compound & space group & theory & result \\
\hline
NaMnF$_{4}$ & P2$_{1}$/c, no. 14 & r2SCAN+U shifted to the HSE06 gap & refractive index at long wavelengths 1.51; electronic permittivity 2.28; refractive index at 589 nm 1.53; birefringence at long wavelengths 0.048; birefringence at 589 nm 0.044; Abbe number 26 \\
K3InSi2O7 & P63/mmc & r2SCAN shifted to the HSE06 gap & refractive index at long wavelengths 1.61; electronic permittivity 2.59; refractive index at 589 nm 1.62; birefringence at long wavelengths 0.012; birefringence at 589 nm 0.013; Abbe number 63 \\
VO(SeO3) & P21/c & r2SCAN+U shifted to the HSE06 gap & refractive index at long wavelengths 2.02; electronic permittivity 4.08; refractive index at 589 nm 2.07; birefringence at long wavelengths 0.146; birefringence at 589 nm 0.157; Abbe number 28 \\
SrCr(AsO$_{4}$)$_{2}$ & C2/m, no. 12 & r2SCAN+U shifted to the HSE06 gap & refractive index at long wavelengths 1.95; electronic permittivity 3.79; refractive index at 589 nm 2.06; birefringence at long wavelengths 0.191; birefringence at 589 nm 0.332; onset of direct absorption at 1 per μm 2.46 eV \\
Tl$_{2}$NiSnO$_{6}$ & C2, no. 5 & r2SCAN+U shifted to the HSE06 gap & refractive index at long wavelengths 2.36; electronic permittivity 5.58; refractive index at 589 nm 2.61; birefringence at long wavelengths 0.172; birefringence at 589 nm 0.212; onset of direct absorption at 1 per μm 1.74 eV \\
BaIn$_{2}$O$_{4}$ & Fd$\bar{3}$m, no. 227 & r2SCAN shifted to the HSE06 gap & refractive index at long wavelengths 1.95; electronic permittivity 3.81; refractive index at 589 nm 2.00; Abbe number 25; onset of direct absorption at 1 per μm 3.61 eV; calculated onset above band gap 0.54 eV \\
RbNa$_{3}$Zn$_{2}$Sn$_{2}$ & Pm, no. 6 & r2SCAN shifted to the HSE06 gap & refractive index at long wavelengths 3.85; electronic permittivity 14.8; refractive index at 589 nm 4.07; birefringence at long wavelengths 1.074; birefringence at 589 nm 0.871; onset of direct absorption at 1 per μm 0.53 eV \\
Pb$_{4}$I$_{3}$Br$_{5}$ & P3m1, no. 156 & r2SCAN shifted to the HSE06 gap with spin–orbit coupling & refractive index at long wavelengths 2.38; electronic permittivity 5.67; refractive index at 589 nm 2.60; birefringence at long wavelengths 0.102; birefringence at 589 nm 0.161; onset of direct absorption at 1 per μm 2.54 eV \\